Simulation summary

Q: What does the study of doping limits (r²SCAN+rVV10, against HSE06's band edges) give for Cu2CdSnTe4 [I-42m]?
A: The depth of the n-type pinning level below the bottom of the conduction band is 0.30 eV, the p-type pinning energy relative to the VBM is -0.07 eV and the lower of the two doping limits, each measured into the gap from its band edge is -0.07 eV.

Q: What does the study of doping limits (r²SCAN+rVV10, against HSE06's band edges) give for BiSbTe3 [P2/m]?
A: The depth of the n-type pinning level below the bottom of the conduction band is 0.11 eV and the p-type pinning energy relative to the VBM is -0.32 eV.

Task: estimate the the study of doping limits (r²SCAN, against HSE06's band edges) result for Cu<sub>2</sub>ZnGeSe<sub>2</sub>S<sub>2</sub> [#5].
Answer: depth of the n-type pinning level below the bottom of the conduction band 0.58 eV and p-type pinning energy relative to the VBM 0.11 eV

Task: estimate the the study of doping limits (r²SCAN+rVV10, against HSE06's band edges) result for MgZn<sub>3</sub>Te<sub>4</sub> [#121].
Answer: depth of the n-type pinning level below the bottom of the conduction band 0.45 eV and p-type pinning energy relative to the VBM -0.25 eV

Q: What does the study of doping limits (r²SCAN, against HSE06's band edges) give for Cu2MgSiTe2S2 [C2]?
A: The depth of the n-type pinning level below the bottom of the conduction band is 1.41 eV, the p-type pinning energy relative to the VBM is -0.13 eV and the higher of the two doping limits, each measured into the gap from its band edge is 1.41 eV.

Task: estimate the the study of doping limits (r²SCAN+rVV10, against HSE06's band edges) result for Ge<sub>3</sub>As<sub>2</sub>Te<sub>6</sub> [#166].
Answer: depth of the n-type pinning level below the bottom of the conduction band 0.59 eV and p-type pinning energy relative to the VBM -0.11 eV

Task: estimate the the study of doping limits (r²SCAN, against HSE06's band edges) result for SnGeO<sub>4</sub> [#65].
Answer: depth of the n-type pinning level below the bottom of the conduction band -1.84 eV and p-type pinning energy relative to the VBM 0.89 eV

Task: estimate the the study of doping limits (r²SCAN+rVV10, against HSE06's band edges) result for Sb<sub>2</sub>TeSe<sub>2</sub> [#160].
Answer: depth of the n-type pinning level below the bottom of the conduction band 0.21 eV and p-type pinning energy relative to the VBM -0.25 eV

Q: What does the study of doping limits (r²SCAN, against HSE06's band edges) give for Ag<sub>2</sub>CdSiSe<sub>2</sub>S<sub>2</sub> [#5]?
A: The depth of the n-type pinning level below the bottom of the conduction band is 0.67 eV, the p-type pinning energy relative to the VBM is 0.23 eV and the higher of the two doping limits, each measured into the gap from its band edge is 0.67 eV.

Task: estimate the the study of doping limits (r²SCAN, against HSE06's band edges) result for Ag<sub>4</sub>CdGe<sub>2</sub>S<sub>7</sub> [#9].
Answer: depth of the n-type pinning level below the bottom of the conduction band 0.70 eV, p-type pinning energy relative to the VBM 0.43 eV and higher of the two doping limits, each measured into the gap from its band edge 0.70 eV

Task: estimate the the study of doping limits (r²SCAN, against HSE06's band edges) result for Zn2AlO2N [Cmc21].
Answer: depth of the n-type pinning level below the bottom of the conduction band 0.30 eV, p-type pinning energy relative to the VBM 1.93 eV and lower of the two doping limits, each measured into the gap from its band edge 0.30 eV

Task: estimate the the study of doping limits (r²SCAN, against HSE06's band edges) result for Cu2MgSnSe4 [I-4].
Answer: depth of the n-type pinning level below the bottom of the conduction band 0.263 eV and p-type pinning energy relative to the VBM 0.24 eV

Q: What does the study of doping limits (r²SCAN, against HSE06's band edges) give for Cu<sub>2</sub>InAlSe<sub>3</sub>S [#1]?
A: The depth of the n-type pinning level below the bottom of the conduction band is 0.40 eV and the p-type pinning energy relative to the VBM is -0.12 eV.

Task: estimate the the study of doping limits (r²SCAN, against HSE06's band edges) result for CdIn<sub>2</sub>SeS<sub>3</sub> [#44].
Answer: depth of the n-type pinning level below the bottom of the conduction band -0.472 eV and p-type pinning energy relative to the VBM 1.12 eV

Task: estimate the the study of doping limits (r²SCAN, against HSE06's band edges) result for chalcopyrite CuGaSe<sub>2</sub>.
Answer: depth of the n-type pinning level below the bottom of the conduction band 0.434 eV and p-type pinning energy relative to the VBM -0.33 eV

Q: What does the study of doping limits (r²SCAN, against HSE06's band edges) give for β-NaFeO2-type MgSnN<sub>2</sub>?
A: The depth of the n-type pinning level below the bottom of the conduction band is -0.55 eV, the p-type pinning energy relative to the VBM is 1.16 eV and the higher of the two doping limits, each measured into the gap from its band edge is 1.16 eV.